Compound	Space group	System	Method	Result
AlN	-	complex of a substitutional boron impurity at the aluminum site and a substitutional calcium impurity at the aluminum site, C1 geometry, q = +1	PBEsol at r2SCAN's lattice	defect bond length d_B-N (shortest) 1.452 angstrom
wurtzite GaN	P63mc	B on Ga's site next to interstitial Ga, charge +1, Cs symmetry	r2SCAN	B–N bond length at the defect 1.272 angstrom; total spin magnetic moment 0 μB